We ran r²SCAN on shirokshinite (KNaMg$_{2}$Si$_{4}$O$_{10}$F$_{2}$) (at 300 K) and found that its upper cut-off frequency enclosing 50% of the integrated spectral thermal conductivity κ(ω) is 148 cm⁻¹ and its upper cut-off frequency enclosing 90% of the integrated spectral thermal conductivity κ(ω) is 316 cm⁻¹.

We ran r²SCAN on LiYbP4O12 (C2/c) (at 300 K) and found that its upper cut-off frequency enclosing 50% of the integrated spectral thermal conductivity κ(ω) is 52 cm⁻¹ and its upper cut-off frequency enclosing 90% of the integrated spectral thermal conductivity κ(ω) is 330 cm⁻¹.

When Mg$_{3}$TeO$_{6}$ (magnesium orthotellurate) (R3, No. 146) (at 600 K) is calculated with r²SCAN, the upper cut-off frequency enclosing 50% of the integrated spectral thermal conductivity κ(ω) is 89 cm⁻¹ and the upper cut-off frequency enclosing 90% of the integrated spectral thermal conductivity κ(ω) is 221 cm⁻¹.

We ran r²SCAN+U on o-yttrium manganate (at 300 K) and found that its upper cut-off frequency enclosing 50% of the integrated spectral thermal conductivity κ(ω) is 80 cm⁻¹ and its upper cut-off frequency enclosing 90% of the integrated spectral thermal conductivity κ(ω) is 356 cm⁻¹.